Computed values

Ba2GaIr2 (space group C2/c) by r2SCAN meta-GGA => real part ε_1 of the complex permittivity for 633 nm light 7.2, optical dielectric constant (imaginary part, 633 nm) 18
Ti2NbIr (space group P42/mmc) by r2SCAN meta-GGA => real part ε_1 of the complex permittivity for 633 nm light -5.4, optical dielectric constant (imaginary part, 633 nm) 35
La2Ni4PtSb3 (space group P-4m2) by r2SCAN meta-GGA => real part ε_1 of the complex permittivity for 633 nm light -0.20, optical dielectric constant (imaginary part, 633 nm) 15
InN2Ti3 (space group P6_3/mmc) by r2SCAN meta-GGA => real part ε_1 of the complex permittivity for 633 nm light -5.4, optical dielectric constant (imaginary part, 633 nm) 25
Ca2InRh4Sn3 (space group P-4m2) by r2SCAN meta-GGA => real part ε_1 of the complex permittivity for 633 nm light -7.7, optical dielectric constant (imaginary part, 633 nm) 14
Ge2La3Rh4 (space group C2/m) by r2SCAN meta-GGA => real part ε_1 of the complex permittivity for 633 nm light 1.5, optical dielectric constant (imaginary part, 633 nm) 22
Sc3Si5 (space group Fdd2) by r2SCAN meta-GGA => real part ε_1 of the complex permittivity for 633 nm light 3.6, optical dielectric constant (imaginary part, 633 nm) 23
IrNiPu (space group Imma) by r2SCAN meta-GGA => real part ε_1 of the complex permittivity for 633 nm light -8.7, optical dielectric constant (imaginary part, 633 nm) 27